| Compound | Space group | Theory | Result |
|---|---|---|---|
| monoclinic Cu-Ag compound Cu3Ag | C2/m, no. 12 | r²SCAN | unscreened Drude plasma frequency ħω_p 8.91 eV; minimum Drude plasma frequency over polarization directions 8.81 eV; plasmonic figure of merit −ε′/ε″ at 633 nm 1.7; solar energy absorption of an opaque layer 18 %; visible light transmission (VLT) through a 10 nm film 44 %; hyperbolic bandwidth 0.00 eV |
| RhSF | P3m1 | r2SCAN+rVV10 | number of 4d electrons per rhodium atom in filled states 7.7; occupied Rh 4d band center relative to the valence band maximum -2.60 eV; number of 3p electrons per sulfur atom in filled states 4.0; occupied S 3p band center relative to the valence band maximum -4.17 eV; number of 2p electrons per fluorine atom in filled states 5.6; occupied F 2p band center relative to the valence band maximum -5.05 eV |
| tetragonal La-Zn compound La5Zn | P4/mmm, no. 123 | r²SCAN | C_abs/V of a small sphere in water (400–700 nm) 15 μm²/μm³; C_abs/V of a small sphere in water (700–1350 nm) 3.9 μm²/μm³ |
| monoclinic lithium barium niobium nitride (Li3Ba2NbN4) | C2/c, no. 15 | GW (G0W0 from r2SCAN) | calculated energy gap 3.64 eV |
| orthorhombic Ba-Cu-Zn compound Ba3Cu3Zn8 | Immm, no. 71 | r²SCAN | imaginary part of the interband dielectric function at 0.5 eV 65; imaginary part of the interband dielectric function at 0.75 eV 35; imaginary part of the interband dielectric function at 1 eV 26; imaginary part of the interband dielectric function at 1.25 eV 24; imaginary part of the interband dielectric function at 1.5 eV 19; imaginary part of the interband dielectric function at 2 eV 12 |
| YRuGa | Pnma | r²SCAN | principal component of the electric field gradient at the yttrium site -3.37 ×10²¹ V/m²; asymmetry parameter of the electric field gradient at Y 0.44; principal component of the electric field gradient at the ruthenium site 6.70 ×10²¹ V/m²; asymmetry parameter of the electric field gradient at Ru 0.09; Ru quadrupolar coupling constant CQ (absolute value) 74.5 MHz; highest Ru NQR frequency 22.3 MHz |
| cubic Li-Zr-Ni-Al compound LiZrNiAl | F-43m, no. 216 | r2SCAN shifted to the HSE06 gap | absorption coefficient at 589 nm from direct transitions 63 per μm; ideal solar cell efficiency η (thickness L = 0.5 μm, direct absorption) 26.0 % |
| tetragonal Mn-Rh-Zn compound MnRh3Zn4 | P4/mmm, no. 123 | r²SCAN | average Bader charge of Mn 0.55 e; average Bader charge of Rh -0.55 e; average Bader charge of Zn 0.27 e |
| orthorhombic lanthanum bismuth telluride (La3BiTe2) | Cmmm, no. 65 | r2SCAN+rVV10 | C_abs/V of a small sphere in water (400–700 nm) 13 μm²/μm³; C_abs/V of a small sphere in water (700–1350 nm) 17 μm²/μm³ |
| monoclinic sodium strontium ruthenium oxide (Na3Sr2RuO6) | C2/m, no. 12 | r2SCAN shifted to the HSE06 gap | direct optical absorption onset E_onset at 1 μm⁻¹ 3.18 eV; calculated absorption onset energy minus bandgap 0.13 eV; direct optical absorption onset E_onset at 10 μm⁻¹ 3.23 eV; absorption coefficient at 589 nm from direct transitions 0.00 per μm; ideal solar cell efficiency η (thickness L = 0.5 μm, direct absorption) 1.8 % |
| orthorhombic barium strontium iron oxide (BaSrFeO4) | Cmcm, no. 63 | r2SCAN+U | minimum iron–oxygen bond distance d_min 1.91 Å; minimum barium–oxygen bond distance d_min 2.62 Å; minimum strontium–oxygen bond distance d_min 2.64 Å |
| Mg2ZrO4 | C2/m | r2SCAN + spin-orbit coupling | spin splitting of the valence band 0.00 meV; linear-in-k valence-band spin-splitting parameter 0.00 eV Å; conduction band spin-splitting energy 0.00 meV; coefficient α of the linear-in-k spin splitting in the conduction band 0.00 eV Å |